DFT results

Formula; Symmetry; Theory; Γ-point frequency of the computational cell's topmost phonon branch [cm^-1]
Ti2Pb2Ca3SrO12; P-4; MACE-MPA-0 (machine-learned potential); 723.5